DFT results

Crystal & Space group & System & Method & Remark & Result \\
\hline
yttrium hexaboride (YB6) & No. 221 & neutral boron self-interstitial, 28-atom cell, Y-rich & r2SCAN meta-GGA & doubtful & E_form 4.33 eV \\
Hg1 S3 Sb1 & No. 2 & - & DFT-LDA & - & lowest optical phonon frequency at Γ (imaginary shown as negative) 18.72 cm-1 \\